First-principles data

Task: estimate the HSE06 result for Li₂PbO₃ (#15).
Answer: theoretical smallest direct gap 2.588 eV

Q: What does LDA give for a (0 1 0) slab of ordered Mg₀.₅Cd₀.₅S (#8) (4.1 Å thick film)?
A: The ionization potential is 6.4 eV.

Q: What does PET-OMat-S (machine-learned potential) give for Y2PdGa (P4/mmm) (remark: without LO-TO splitting)?
A: The highest zone-center phonon is 165 cm-1.

Task: estimate the PBEsol result for the V_Ge× defect in W₃Ge (#223) (32-atom host supercell, W-rich regime).
Answer: formation energy 2.5 eV

Task: estimate the BEEF-vdW result for the Ru_Fe defect in L12 FePd₃ (#221) (1/8 substitution).
Answer: density of states within about 0.4 eV of the Fermi level 1.010 states/eV per atom, spin polarisation near the Fermi level -56.46 % and largest spin moment on one atom 3.266 μB

Q: What does PBEsol+DMFT give for FeCo₂Ni₂ (#8)?
A: The largest lasting moment of a d shell in the paramagnet is 1.557 μB, the largest instantaneous moment of a d shell is 2.275 μB and the mass enhancement of the quasiparticles is 2.459.

Q: What does HSE12s give for a sheet of TaWMo3S10 (Cm) (1 layer)?
A: The work function is 6.1 eV.

Task: estimate the PBEsol result for the (10-10) surface of SrNiCu2 (R-3m) (5.9 Å film).
Answer: surface energy 1.5 J/m2

Q: What does LDA give for a (1 1 0) slab of NbCu₂Zn₃ (#123) (6.0 Å thick film) (remark: doubtful: it includes the strain energy of another functional's geometry)?
A: The surface energy is 2.3 J/m2.

Task: estimate the BLYP result for a (1 0 0) slab of CaRhSb₂ (#129) (8.6 Å thick film).
Answer: work function 3.6 eV

Q: What does HSE12s give for a (1 1 0) slab of Cs₂SrZn₂Se₄ (#12) (12.2 Å thick film)?
A: The electron affinity is 2.6 eV.

Q: What does PBEsol+DMFT give for the Fe_Cu defect in Ag₂CuSnSe₄ (#82) (1/4 substitution)?
A: The largest lasting moment of a d shell in the paramagnet is 3.237 μB and the largest instantaneous moment of a d shell is 3.322 μB.

Q: What does HSE06 give for Y₃Ru₂Al₉ (#71)?
A: The density of states within about 0.4 eV of the Fermi level is 0.308 states/eV per atom.

Task: estimate the r2SCAN+rVV10 result for the Hg_Al defect in MnIr₃Al₂ (#164) (1/12 substitution).
Answer: substitution energy 4.0 eV

Task: estimate the HSEsol result for the Nb_Mo× defect (site 1 of 3) in NbMo₇ (#166) (calculated in a cell of 32 atoms).
Answer: density of states within about 0.4 eV of the Fermi level 0.397 states/eV per atom

Q: What does HSE06 give for a (112̄0) slab of La₅As₄Bi (#166) (4.4 Å thick film)?
A: The ionization potential is 3.9 eV.

Q: What does r²SCAN give for a (1 1 0) slab of MnFeAs (#216) (7.7 Å thick film) (remark: doubtful)?
A: The work function is 4.0 eV.

Task: estimate the r²SCAN result for a (1 1 0) slab of rock-salt GaTe (#225) (8.2 Å thick film) (remark: doubtful).
Answer: work function 4.7 eV

Q: What does HSEsol give for a (001) surface slab of Ba₄PtP (thickness: approx. 10 Å, indexing: ordered cell, substitution: Au for outermost Pt)?
A: The density of states within about 0.2 eV of the Fermi level is 0.800 states/eV per atom.

Task: estimate the rVV10 result for a freestanding sheet of ErHCl (#166) (layer count 2).
Answer: magnetic moment 0.9 μB/atom

Task: estimate the HISS result for the (001) surface of Ga2GeO5 (Cmcm) (14.4 Å film).
Answer: theoretical band gap 5.3 eV

Q: What does LDA give for Au3AgSn3 (R-3)?
A: The density of states within about 0.4 eV of the Fermi level is 0.358 states/eV per atom.

Q: What does PBEsol give for Sc5SiS4 (I4/m)?
A: The elastic constant C33 is 246.5 GPa, the elastic constant C44 is 43.56 GPa, the highest zone-centre vibration of the computed cell is 396.7 cm⁻¹, the Poisson's ratio (Hill average) is 0.245, the longitudinal speed of sound in a polycrystal is 7.175 km/s and the transverse speed of sound in a polycrystal is 4.169 km/s.

Q: What does r²SCAN give for a (0 0 1) slab of Pt₄Cu₅ (#139) (3.8 Å thick film)?
A: The surface energy is 2.0 J/m2.